Computed values

Calculations on In impurity at the Sigma 11 (332) symmetric tilt boundary about [11̄0] in fcc Cu (solute on the Cu site 3.3 Å away from the interface plane, boundary area of 1.20 nm² per solute atom) with r2SCAN (remark: this method missed its lab check) yield a segregation energy from a substitutional site in bulk Cu (negative if bound) of -0.12 eV.
With r2SCAN, we obtain for molybdenum at the coincidence-lattice interface of copper (111) with the nitrogen-terminated (0001) face of WC-type TaN (A = 0.66 nm² per solute, coincidence lattice of 4:3 surface meshes, azimuthal rotation 30°, TaN strained by -0.6% and -0.6%) (remark: not checked against measurements; an idealized interface, with no sites tried inside the TaN; the two sides sheared, so it depends on the coverage) a segregation energy from a substitutional site in bulk Cu (negative if bound) (most stable site) of -2.17 eV.
With r2SCAN, we obtain for F at the coincidence interface of Cu(111) with Si-terminated 3C-SiC(111) (one solute atom per 0.72 nm², matched at 13:9 surface cells, rotated by 13.9°, SiC strained by -1.4% and -1.4%) (remark: not checked against measurements; an idealized interface, with no sites tried inside the SiC) a segregation energy from a substitutional site in bulk Cu (negative if bound) (most stable site) of -2.40 eV.
Calculations on Al at the Cu(111)/α-Al₂O₃(0001) coincidence interface with O-terminated α-Al₂O₃ (substitutional at the most loosely packed Cu site, 0.72 nm² per solute, 13:4 supercell matching, rotation 13.9°, in-plane strain in Al₂O₃ of -4.2% and -4.2%) with r2SCAN (remark: not checked against measurements; an idealized interface, with no sites tried inside the Al2O3; a lower, rearranged form isn't counted; it has slipped into the other material's first layer; the host has moments that may be an artifact) yield a segregation energy from a substitutional site in bulk Cu (negative if bound) of -0.04 eV.